Bi2Ti2O7 (Fd-3m): theory against experiment

Band gap
- calculated, DD-RSH-CAM with spin-orbit coupling: 3.79 eV
- calculated, DD-r²SCANH with spin-orbit coupling: 3.54 eV
- calculated, GW (G0W0 from r²SCAN): 4.08 eV
- calculated, PBEsol: 2.64 eV
- calculated, PBE0: 4.61 eV
- calculated, LDA: 2.60 eV
- calculated, HSE06 with spin-orbit coupling: 3.38 eV
- calculated, LAK: 3.22 eV
- calculated, HSE06: 3.92 eV
- calculated, G0W0 with spin-orbit coupling: 3.59 eV
- calculated, r²SCAN+rVV10: 3.03 eV
- calculated, r²SCAN: 3.06 eV
- calculated, mBJ: 3.28 eV
- calculated, r²SCANh: 3.78 eV
- expt.: 3.0 eV
- expt.: 2.9 eV (powder)
- expt.: 2.8 eV (pyrochlore, approximate)

Lattice constant a
- calculated, r²SCAN: 10.34 Å
- expt.: 10.379 Å (pyrochlore, neutron diffraction)